Ba3In4O9 (space group R32) / r2SCAN (on a learned potential's structures, which DFT didn't relax again where its forces were small, with any size correction from that potential's own relaxations) (remark: here with no correction for the supercell's size) / activation barrier for interstitial hydrogen migration in three dimensions 0.617 eV